Simulation summary

PBEsol+D3(BJ)+SOC run on NaTe (#160) finished: theoretical band gap = 0.0 eV
PBEsol run on SrCO₃ (#160), uniaxial strain ε = +0.75% along [0001] finished: lowest optical phonon at the zone centre (negative if imaginary) = 115.1 cm⁻¹
r2SCAN run on Li2SnF6 (P-31m), on the lattice of Li2PbF6 (remark: without LO-TO splitting) finished: top optical phonon = 552 cm-1
MS0 run on PbTl₂GeBr₆ (#146) (remark: doubtful: it includes the strain energy of another functional's geometry) finished: energy of formation = -0.8 eV/atom
PET-OMAD-S+D3(BJ) (machine-learned potential) run on GeHfO3 (R3m) finished: mean lattice thermal conductivity at 300 K = 8.008 W/(m K), lattice thermal conductivity across the c axis at 300 K = 9.064 W/(m K), lattice thermal conductivity along the c axis at 300 K = 5.897 W/(m K), mean lattice thermal conductivity at 300 K with a single isotope of each element = 8.098 W/(m K)
r2SCAN run on Zn₂FeY₃ (#123) finished: density of states within about 0.2 eV of the Fermi level = 1.005 states/eV per atom, spin polarisation near the Fermi level = -47.76 %, elastic constant C11 = 58.86 GPa, elastic constant C12 = 85.30 GPa, elastic constant C13 = 48.32 GPa, elastic constant C33 = 94.67 GPa
MACE-MPA-0 (machine-learned potential) run on Hg₂CuBSe₄ (#82) finished: volume = 23 Å³/atom
PBEsol run on Zr₃SiO (#63) (remark: without LO-TO splitting) finished: top optical phonon = 468 cm-1
SOGGA11 run on ZnHg₃Te₄ (#38), 2 GPa (remark: without LO-TO splitting) finished: top optical phonon = 181 cm-1
WC run on MoNi2 (Fd-3m), on the lattice of NbNi2 finished: theoretical band gap = 0.0 eV
PBEsol run on YNaSeTe (#160) finished: shear modulus (Hill average) = 22.82 GPa, Young's modulus (Hill average) = 56.84 GPa, elastic constant C11 = 79.29 GPa, elastic constant C12 = 21.71 GPa, elastic constant C13 = 21.92 GPa
PET-MAD-S 1.6 (machine-learned potential) run on CaSiF6 (R-3) finished: shear modulus (Hill average) = 19.75 GPa, Young's modulus (Hill average) = 39.92 GPa, elastic constant C11 = 38.13 GPa, elastic constant C12 = -16.16 GPa, elastic constant C13 = 12.81 GPa, elastic constant C33 = 51.47 GPa
PBEsol+D3(BJ) run on BeBa₂N₂ (#139), uniaxial strain ∥ [100]: +1.5%, transverse dimensions constant (remark: without LO-TO splitting) finished: top optical phonon = 1198 cm-1
optB86b-vdW run on IrMoV₂ (#225) (remark: doubtful) finished: mean Fermi velocity = 2.952 10⁵ m/s
r2SCAN run on AlIn4P4Sb (P1) finished: theoretical band gap = 1.2 eV
SCAN run on AlGa₂InSbAs₃ (#38) (remark: doubtful: it includes the strain energy of another functional's geometry) finished: energy of formation = -0.3 eV/atom
PET-OMAD-S (machine-learned potential) run on Sn₂GePb₅ (#35), +3% biaxial (001) strain at constant perpendicular cell length finished: lowest optical phonon at the zone centre (negative if imaginary) = 13.59 cm⁻¹
PET-OMat-S (machine-learned potential) run on PbNiHf (#216) finished: bulk modulus = 119 GPa
HSE06 run on AlIn₃N₄ (#160) finished: theoretical smallest direct gap = 1.133 eV
LDA run on Ba₄N₂FBr (#166) finished: energy of formation = -2.0 eV/atom
r2SCAN run on Si₇Ge₉ (#156), uniaxial strain ∥ [0001]: +2.4%, transverse dimensions constant finished: mean distance to the nearest neighbour = 2.416 Å, shortest distance from Si to its first shell of neighbours = 2.396 Å, longest distance from Si to its first shell of neighbours = 2.458 Å
PBEsol run on CdSrSi (#194) finished: elastic constant C33 = 48.55 GPa, elastic constant C44 = 34.08 GPa, Poisson's ratio (Hill average) = 0.210, longitudinal speed of sound in a polycrystal = 4.333 km/s, transverse speed of sound in a polycrystal = 2.627 km/s, elastic Debye temperature = 293.5 K
HSE06+BSE run on GeC (#136) finished: refractive index at 589 nm with excitons = 2.898
PBEsol run on ScRbK₂I₆ (#146) finished: lowest optical phonon at the zone centre (negative if imaginary) = 27.65 cm⁻¹
PBEsol run on Pd3ZnO6 (Cmmm) finished: shear modulus (Hill average) = 57.61 GPa, Young's modulus (Hill average) = 157.8 GPa, Poisson's ratio (Hill average) = 0.369, longitudinal speed of sound in a polycrystal = 6.146 km/s, transverse speed of sound in a polycrystal = 2.799 km/s
r²SCAN+rVV10 run on ZnCd₅SSe₅ (#146), +0.5% biaxial strain parallel to (0001) finished: energy relative to the unstrained cell = 0.382 meV/atom, mean in-plane stress, positive in tension = 0.455 GPa
PET-OMat-S (machine-learned potential) run on CdTi₂N (#63) finished: bulk modulus = 120 GPa
HSE06 run on Cd₃MgSTe₃ (#156) finished: mean electron mass = 0.14 m_e
r2SCAN run on Au₃BaB₂ (#191) finished: volume = 17 Å³/atom
HISS+SOC run on NaSnH (P21/m) finished: theoretical band gap = 0.5 eV
LDA run on PdV₆Si (#200) finished: bulk modulus = 226 GPa
r2SCAN run on Zr₂Nb (#191), cell parameters taken from HfZr₂ finished: density of states within about 0.2 eV of the Fermi level = 1.310 states/eV per atom, mean Fermi velocity = 3.252 10⁵ m/s